First-principles data

At the r2SCAN+D3(BJ)-ATM level, Ru substituting for In (site 1 of 7) in In7P4As3 (R3m) (1 in 21) (remark: doubtful) shows a net μ_spin per cell of 0.416 μB and a largest local spin magnetic moment μ_spin of 0.222 μB.
According to WC, a neutral Mg-on-Ga antisite (site 2 of 2) in Mg3Ga2GeO8 (Cm) (28-atom cell) has a net μ_spin per cell of 1 μB and a largest local spin magnetic moment μ_spin of 0.467 μB.
According to SOGGA, a neutral F vacancy (site 2 of 3) in a sheet of MgV2O2F8 (26-atom cell) has a net μ_spin per cell of 1 μB and a largest local spin magnetic moment μ_spin of 0.474 μB.
At the r²SCAN level, Na incorporated on the Si sublattice in α-quartz silicon(IV) oxide (P3_221) (16.7% Na) (remark: doubtful: the cell's symmetry or starting geometry may have kept it from a lower structure) shows a net μ_spin per cell of 3 μB and a largest local spin magnetic moment μ_spin of 0.638 μB.
According to GAM, Ga incorporated on the Si sublattice in V2Si2O7 (C2/m) (1 in 6) has a net μ_spin per cell of 11 μB and a largest local spin magnetic moment μ_spin of 1.897 μB.
At the r2SCAN+D3(BJ) level, vanadium incorporated on the Nb sublattice in 2H-niobium(IV) sulfide (P6_3/mmc) (1 in 8) (remark: doubtful) shows a net μ_spin per cell of 6.582 μB.
At the BEEF-vdW level, W substituting for Pu in PuBi (Fm-3m) (1 in 16) (remark: doubtful) shows a net μ_spin per cell of 78.65 μB.
According to r2SCAN+D3(BJ), Te incorporated on the I sublattice in rubidium silver iodide RbAgI2 (I-4m2) (1 in 18) has a net μ_spin per cell of 1 μB and a largest local spin magnetic moment μ_spin of 0.429 μB.